Calculated properties

We ran DFT (PBEsol) on the (010) Ti2CN surface in Cmmm (17.0 Å film) and found that its surface energy is 1.6 J m-2. When HgZn2O3 in Cm is calculated with SevenNet-l3i5 (machine-learned potential), the B0 is 98 GPa.